{"compound": "amorphous SiO2 slab bearing 4.1 OH per square nanometer of surface", "system": "band of the C-H stretch of CH2 bonded to C and N (mixed with the antisymmetric C-H stretch of CH2 bonded to two C; the highest in wavenumber of 3 such; 2 modes per cell) at the reacting site after the step O-H* + SiMe3(NC4H8) → O-SiMe2(NC4H8)* + CH4, 1.5 nm² cell", "method": "rev-vdW-DF2", "remark": "one small patch, and a learned potential made the glass; the product may have lower forms", "mean bond distance of the stretching bonds [Å]": 1.101}
{"compound": "otherwise H-covered Si(110)", "system": "band of the Si-H stretch of SiH2 bonded to Cl and Ge (the lower in wavenumber of 2 such; one mode per cell) at the reacting site after the step SiH2Cl2(g) → SiH2Cl* + Cl* (at two bonded surface atoms (bare Si and bare Ge)), 1.3 nm² cell", "method": "rev-vdW-DF2", "remark": "the product may have lower forms", "mean bond distance of the stretching bonds [Å]": 1.496}
{"compound": "hydroxyl-terminated monoclinic HfO2(-111) with 2.3 terminal and 2.3 bridged OH per nm²", "system": "band of the symmetric Mo-O stretch of O bonded to Hf and Mo (one mode per cell) at the reacting site before the step O-MoO2Cl* + H2O → O-MoO2(OH)* + HCl (earlier: MoO2Cl2 binds at O-H and loses Cl as HCl), 1.3 nm² cell", "method": "PBEsol", "mean bond distance of the stretching bonds [Å]": 1.762}
{"compound": "bare surface of amorphous InGaZnO4", "system": "band of the symmetric C-H stretch of CH3 bonded to two Zn (one mode per cell) at the reacting site after the step AlMe2* → AlMe* + Me* (earlier: AlMe3 monomer dissociates at its bond to Me), 1.2 nm² cell", "method": "r2SCAN+rVV10", "remark": "one small patch, and a learned potential made the glass; the product may have lower forms", "mean bond distance of the stretching bonds [Å]": 1.098, "Cartesian harmonic force constant k coupling the two atoms along their bond [eV/Å²]": 29.3}
{"compound": "pristine Ru(0001) slab", "system": "band of the antisymmetric W-F stretch of F bonded to Ru and W (one mode per cell) at the reacting site after the step WF5* → WF4* + F* (earlier: WF6 dissociates at its bond to F), 1.0 nm² cell", "method": "r2SCAN+rVV10", "remark": "the product may have lower forms", "mean bond distance of the stretching bonds [Å]": 1.939, "Cartesian harmonic force constant k coupling the two atoms along their bond [eV/Å²]": 15.5}
{"compound": "pristine Mo(110) slab", "system": "band of the Mo-C stretch of C bonded to three Mo and O (one mode per cell) at the reacting site after the step W(CO)6 → W(CO)5* + CO*, 1.1 nm² cell", "method": "r2SCAN+rVV10", "remark": "the product may have lower forms", "mean bond distance of the stretching bonds [Å]": 2.163, "Cartesian harmonic force constant k coupling the two atoms along their bond [eV/Å²]": 7.8, "proportion of the band due to the named motion [%]": 55}
{"compound": "clean Ge(001)-2×1", "system": "band of the symmetric Si-Cl stretch of Cl bonded to Si (one mode per cell) at the reacting site after the step SiH2Cl2(g) → SiHCl2* + H* (at the two atoms of one dimer (bare Ge and bare Ge)), 2.6 nm² cell", "method": "rev-vdW-DF2", "remark": "the product may have lower forms", "mean bond distance of the stretching bonds [Å]": 2.076}
{"compound": "amorphous Si3N4 with 4.3 NH2/nm² and 4.3 NH/nm²", "system": "band of the antisymmetric Si-N stretch of N bonded to three Si (mixed with the skeletal bend at Si bonded to four N and Si; one mode per cell) at the reacting site after the step N-H* + SiMe3(NMe2) → N-SiMe3* + HNMe2, 1.2 nm² cell", "method": "PBEsol", "remark": "one small patch, and a learned potential made the glass; the product may have lower forms", "mean bond distance of the stretching bonds [Å]": 1.741}
{"compound": "clean Si0.5Ge0.5(001)(2×1)", "system": "band of the antisymmetric C-H stretch of CH3 bonded to Si (2 modes per cell) at the reacting site after the step SiH3CH3(g) → SiH2CH3* + H* (at the two atoms of one dimer (bare Si and bare Si)), 2.5 nm² cell", "method": "PBEsol", "remark": "the product may have lower forms", "mean bond distance of the stretching bonds [Å]": 1.103}
{"compound": "hydroxyl-covered (0001) face of alpha-Al2O3 with 15.3 bridged OH groups/nm²", "system": "band of the C-H stretch of CH bonded to two C (5 modes per cell) at the reacting site after the step O-H* + SiPh(OMe)3 → O-SiPh(OMe)2* + MeOH, 1.4 nm² cell", "method": "PBEsol", "remark": "the product may have lower forms", "mean bond distance of the stretching bonds [Å]": 1.096}
{"compound": "pristine Rh(111) slab", "system": "band of the Rh-C stretch of CH3 bonded to Al and Rh (one mode per cell) at the reacting site after the step AlMe3 → AlMe2* + Me*, 1.0 nm² cell", "method": "r2SCAN+rVV10", "remark": "the product may have lower forms", "mean bond distance of the stretching bonds [Å]": 2.168, "Cartesian harmonic force constant k coupling the two atoms along their bond [eV/Å²]": 5.1}
{"compound": "AlN(10-10) fully covered with Al–OH and N–H groups (one adsorbate per top-layer Al or N)", "system": "band of the Al-O stretch of O bonded to Al and Hf (mixed with the Hf-O stretch of O bonded to Al and Hf; one mode per cell) at the reacting site after the step O-H* + Hf(NMe2)4 → O-Hf(NMe2)3* + HNMe2, 0.9 nm² cell", "method": "PBEsol", "remark": "the product may have lower forms", "mean bond distance of the stretching bonds [Å]": 1.724}